DFT results

monoclinic Cs3SbO4 (P2_1/m, monoclinic); r2SCAN; energy of formation -1.71 eV per atom
tetragonal LiSr2CuO4(112) surface (I4/mmm, tetragonal); r2SCAN; surface energy 0.94 J/m²
cubic Cs2KRhF6 (Fm-3m, cubic); HSE06; calculated band gap 4.69 eV
Ba2NiCoO6 (C2/m); r²SCAN+U; largest atomic moment 0.94 μB; magnetisation 0.00 T; lead of parallel spins over the best other order -1 meV per magnetic atom
crystal of silicon grown at 1200 °C with boron impurities at a density of 10^20.04 cm⁻³; VASP (PBEsol with hybrid band edges) (remark: in holes, at the solubility limit); log10 of the doping limit per cm³ 19.95
orthorhombic PaIr (Cmcm, orthorhombic); r2SCAN; volume 21.6 Å³ per atom
Cu: the Cu(100) surface with 1 Cu, 1 O and 1 H added, structure 645766; r2SCAN; energy from the start -1.18 eV
NaBiO3 (R3c); HSE06; calculated least direct gap 1.41 eV; density 7.16 g/cm³ [experiment: NaBiO3 (R-3): density 6.5 g/cm³ (given as relative density)]
Pt3Ge-coated ruthenium (0001) at 250 °C under a strain of −1.5%; RPBE; lowest exchange energy with the second layer 1.15 eV
rhombohedral MgMnAu5Zn3 (R3m, rhombohedral); r2SCAN (remark: the magnetic order is undecided); net moment 0.00 μB per atom
Ta2NbBi (P4/mmm); r²SCAN+rVV10; density 12.80 g/cm³; energy above competing phases 32 meV/atom; cohesive energy 6.49 eV/atom; states at Fermi level 0.80 per eV per atom
zinc zeolitic imidazolate framework with the CN group in the 2-position and hydrogen in the 4,5-positions; our DFT code (PBE-D4); static permittivity 2.62; density 1.04 g/cm³; largest sphere that fits 9.75 Å
rhombohedral calcium hexafluoroplatinate (CaPtF6) (R-3, rhombohedral); r2SCAN; hole self-trapping energy 1.02 eV; depth of the self-trapped hole's level 2.58 eV
Cu2Al (Cmcm); r2SCAN; density 6.94 g/cm³; energy above competing phases 6 meV/atom; cohesive energy 4.02 eV/atom; states at Fermi level 0.28 per eV per atom
monoclinic ScRh3V4O16 (C2/m, monoclinic); r2SCAN; net moment 0.00 μB per atom
three-coordinate oxygen vacancy neighboring aluminum in HfO2 at a relative chemical potential Δμ(O) of −2 eV; VASP (PBEsol, Makov-Payne); depth of the first electron 0.746 eV; relaxation energy of the first electron 1.03 eV; optical depth of the first electron 1.78 eV; binding energy 1.27 eV